Calculated properties

At the PBEsol level, ZnAg (C2/m, no. 12) (remark: doubtful: the cell and its end members may not have kept one structure) shows a mixing energy relative to Zn and Ag in the P63/mmc structure of -69.52 meV/atom.